Simulation summary

- sodium gold bismuth antimonide Na4Au2BiSb (space group Amm2, no. 38): HSE06 computed Eg^dir 0.70 eV, computed band gap with SOC 0.44 eV, computed Eg^dir (with SOC) 0.47 eV
- sodium beryllium oxide Na6Be8O11 (space group P-1, no. 2): GW (G0W0@r2SCAN) computed Eg^dir 7.05 eV, Z factor at the valence band edge 0.80, quasiparticle weight at the conduction band minimum 0.87
- calcium lanthanum gallium oxide CaLaGa3O7 (space group P2_1, no. 4): r2SCAN computed Eg^dir 3.96 eV
- Mg3SrGeN4 (space group Cm, no. 8): HSE06 computed Eg^dir 2.45 eV, computed band gap with SOC 2.42 eV
- CrTlP2Se7 (space group C2, no. 5): HSE06 computed Eg^dir 2.19 eV, computed band gap with SOC 2.09 eV
- magnesium hafnium tungsten oxide MgHfWO6 (space group P4_2nm, no. 102): HSE06 computed Eg^dir 3.97 eV, computed band gap with SOC 3.92 eV, computed Eg^dir (with SOC) 3.92 eV
- Na3ScU2N6 (space group C2/m): HSE06 computed Eg^dir 2.76 eV, computed band gap with SOC 2.37 eV, computed Eg^dir (with SOC) 2.54 eV
- thallium yttrium bismuth sulfide Tl3YBi2S6 (space group C2/m, no. 12): HSE06 computed Eg^dir 1.96 eV, computed band gap with SOC 1.16 eV, computed Eg^dir (with SOC) 1.57 eV